First-principles data

Calculations on the reaction O-H* + SiMe3Cl → O-SiMe3* + HCl (SiMe3Cl = chlorotrimethylsilane) on amorphous SiO<sub>2</sub> with a methylated surface, used as a model of SiOCH, having 2.8 Si-CH<sub>3</sub> and 1.4 OH per square nanometer (1.45 nm² supercell, gas pressure 10 Pa) with transition-state theory on optB88-vdW//r²SCAN+rVV10 (remark: r2SCAN+rVV10 missed its lab check on sticking probabilities; one patch of a glass that a learned potential made; the slab may have a lower form) yield a base-10 logarithm of the per-site net rate in s⁻¹ at 150 °C, assuming no competing reactions of -8.0, a base-10 logarithm of the per-site net rate in s⁻¹ at 250 °C, assuming no competing reactions of -6.6, a base-10 logarithm of the per-site net rate in s⁻¹ at 350 °C, assuming no competing reactions of -5.6 and a base-10 logarithm of the per-site net rate in s⁻¹ at 450 °C, assuming no competing reactions of -4.9.